RPBE ΔSCF on r²SCAN+rVV10 geometries run on bare CoSi2(111), ending in a Si-Co-Si trilayer, surface Co atom (bonded to 7 Si, and to Si of the adsorbate; 0.5 Å below the adsorbate-free surface's top heavy atom) beside reacted SiH3(NMe2) (split into C2H8NSi (on Co and Si) and H (on Co and Si)), coverage 0.91 per nm² (remark: its lab check passed, but had no case like this; its calibration, in a metal, may not carry over; other products may be lower) finished: Co 2p3/2 core-level binding energy (CLBE, Fermi-level reference, aligned to one measured peak) = 778.80 eV
RPBE ΔSCF on r²SCAN+rVV10 geometries run on bare Co(0001), surface Co atom (bonded to 9 Co, and to O and C of the adsorbate; level with the adsorbate-free surface's top heavy atom; one of 2 alike) beside reacted Mo(CO)6 (split into C5MoO5 (on Co) and CO (on Co)), coverage 1.19 per nm² (remark: its lab check passed, but had no case like this; its calibration, in a metal, may not carry over; other products may be lower; about the mean of a spin-split line) finished: Co 2p3/2 core-level binding energy (CLBE, Fermi-level reference, aligned to one measured peak) = 778.12 eV